DFT results

With PBEsol, we obtain for Sr_La in Ba2LaTaO6 (No. 148) (1 in 4) a substitution energy of 3.60 eV. Calculations on Ga4AlP3As2 (No. 22) with r²SCAN+D3(BJ) yield a hole mass (harmonic mean over directions) of 0.215 m_e. Calculations on a neutral Al vacancy (4-fold site) in Y2AgZn4Al3 (P-4m2) (30-atom cell, from the pure elements) with HSE06 (remark: doubtful: it includes the strain energy of another functional's geometry) yield a formation energy of 1.20 eV. Calculations on the L12 CrPt3 (311) surface (No. 221) (4.7 Å film) with PBEsol (remark: doubtful: the result may have an error that comes from the set-up or the analysis) yield a largest spin moment on one atom of 2.614 μB.